{"formula": "fluoroperovskite TlCaF3", "xc": "PBE0@PBE", "calculated band gap [eV]": 6.57}